First-principles data

tetragonal strontium calcium titanium oxide SrCaTi2O6 (I-42m, #121) / DFT (r2SCAN) (remark: doubtful) / directional harmonic mean hole mass ⟨1/mh*⟩⁻¹ 1.766 m_0
monoclinic Y2STeSe (Cm, #8) / r2SCAN+rVV10 / directional harmonic mean hole mass ⟨1/mh*⟩⁻¹ 1.173 m_0
SrPb2Te3 (C2/m) / mBEEF (remark: doubtful) / directional harmonic mean hole mass ⟨1/mh*⟩⁻¹ 0.194 m_0
1T-HfSe2, 2D slab, layer count 4 / rev-vdW-DF2 / directional harmonic mean hole mass ⟨1/mh*⟩⁻¹ 0.180 m_0
orthorhombic GeO (Pca21, #29), 2D slab, layer count 2 / rVV10 / directional harmonic mean hole mass ⟨1/mh*⟩⁻¹ 2.320 m_0
orthorhombic thallium lead bromide TlPbBr3 (Cmcm, #63) / r2SCAN+rVV10 / directional harmonic mean hole mass ⟨1/mh*⟩⁻¹ 0.780 m_0
Al3AsSb2 (P63mc) / MGGAC / directional harmonic mean hole mass ⟨1/mh*⟩⁻¹ 0.326 m_0
orthorhombic GaAl2B2P5 (Imm2, #44) / DFT-PBEsol / directional harmonic mean hole mass ⟨1/mh*⟩⁻¹ 0.282 m_0
trigonal lithium hafnium bromide Li2HfBr6 (P-31m, #162) / r2SCAN+rVV10 (remark: doubtful) / directional harmonic mean hole mass ⟨1/mh*⟩⁻¹ 1.375 m_0
Cs2Rb2K4PdPt3Te8 (P1) / DFT-PBEsol / directional harmonic mean hole mass ⟨1/mh*⟩⁻¹ 0.762 m_0 / CsRbK2Pt2Te4–CsRbK2Pd2Te4 mixing energy (C2 endmembers as reference) 0.753 meV atom⁻¹
Cd4Hf3SnO12 (P-1) / DFT (r2SCAN) / directional harmonic mean hole mass ⟨1/mh*⟩⁻¹ 3.885 m_0 / CdSnO3–CdHfO3 mixing energy (Pnma endmembers as reference) -2.532 meV atom⁻¹
monoclinic Ba2CN2Br2 (C2/m, #12) / DFT-PBEsol (remark: doubtful) / directional harmonic mean hole mass ⟨1/mh*⟩⁻¹ 2.034 m_0
orthorhombic Cs-Rb-Pt-Bi compound Cs3RbPt2Bi4 (Amm2, #38) / DFT-PBEsol (remark: doubtful) / directional harmonic mean hole mass ⟨1/mh*⟩⁻¹ 0.241 m_0
monoclinic Cd2Ge2P3As (C2, #5) / M11-L / directional harmonic mean hole mass ⟨1/mh*⟩⁻¹ 0.156 m_0
CdIn2GeN4 (I-42m) / hybrid DFT (HSE06) / directional harmonic mean hole mass ⟨1/mh*⟩⁻¹ 0.301 m_0
La2In2Zn2TeSe5 (Pm) / AM05 / directional harmonic mean hole mass ⟨1/mh*⟩⁻¹ 0.571 m_0
FrCdP (P4/nmm) / mBEEF / directional harmonic mean hole mass ⟨1/mh*⟩⁻¹ 0.606 m_0
tetragonal barium lead chromium oxide BaPbCr2O8 (I-4, #82) / OFR2 / directional harmonic mean hole mass ⟨1/mh*⟩⁻¹ 1.711 m_0 / BaCrO4–PbCrO4 mixing energy (I41/a endmembers as reference) 7.682 meV atom⁻¹
monoclinic ZrPtSSe3 (Cm, #8), 2D slab, layer count 2 / rVV10 (remark: doubtful) / directional harmonic mean hole mass ⟨1/mh*⟩⁻¹ 0.545 m_0
tetragonal Rb2TeCl6 (I4/m, #87) / DFT (LDA) (remark: doubtful) / directional harmonic mean hole mass ⟨1/mh*⟩⁻¹ 1.955 m_0
rhombohedral Sr-Bi compound Sr3Bi2 (R-3c, #167) / DFT (r2SCAN) / directional harmonic mean hole mass ⟨1/mh*⟩⁻¹ 0.347 m_0
Cu3AgGe2S6 (P1) / DFT (r2SCAN) / directional harmonic mean hole mass ⟨1/mh*⟩⁻¹ 0.309 m_0 / Cu2GeS3–Ag2GeS3 mixing energy (Cc endmembers as reference) 10.92 meV atom⁻¹
orthorhombic cesium potassium chloride CsK2Cl3 (Immm, #71) / DFT (r2SCAN) (remark: doubtful) / directional harmonic mean hole mass ⟨1/mh*⟩⁻¹ 1.540 m_0
Ba4SiGe3N8 (P-4) / DFT-PBEsol / directional harmonic mean hole mass ⟨1/mh*⟩⁻¹ 1.119 m_0 / median of the energy distribution of optical transitions 6.324 eV / BaSiN2–BaGeN2 mixing energy (I-42d endmembers as reference) 9.260 meV atom⁻¹
rhombohedral magnesium aluminum selenide MgAl2Se4 (R-3m, #166), 2D slab, layer count 2 / r2SCAN+D3(BJ) / directional harmonic mean hole mass ⟨1/mh*⟩⁻¹ 0.591 m_0
monoclinic WMo2S5Te (Cm, #8), 2D slab, layer count 2 / rVV10 / directional harmonic mean hole mass ⟨1/mh*⟩⁻¹ 1.562 m_0
monoclinic barium lanthanum silver sulfide BaLaAgS3 (P21/m, #11) / DFT (r2SCAN) / directional harmonic mean hole mass ⟨1/mh*⟩⁻¹ 0.794 m_0
triclinic Rb2InBiBr4Cl2 (P1, #1) / DFT (r2SCAN) / directional harmonic mean hole mass ⟨1/mh*⟩⁻¹ 0.247 m_0 / Rb2InBiCl6–Rb2InBiBr6 mixing energy (R3 endmembers as reference) 0.497 meV atom⁻¹
rhombohedral LaTlSeTe (R3m, #160) / DFT (r2SCAN) / directional harmonic mean hole mass ⟨1/mh*⟩⁻¹ 0.327 m_0
monoclinic Sc4Ga2Ge3O15 (Cc, #9) / DFT-PBEsol (remark: doubtful) / directional harmonic mean hole mass ⟨1/mh*⟩⁻¹ 3.347 m_0
RbSc5Te7Se (Cm) / DFT (LDA) / directional harmonic mean hole mass ⟨1/mh*⟩⁻¹ 0.225 m_0
Si3GeS4Se4 (P1) / N12 (remark: doubtful) / directional harmonic mean hole mass ⟨1/mh*⟩⁻¹ 1.966 m_0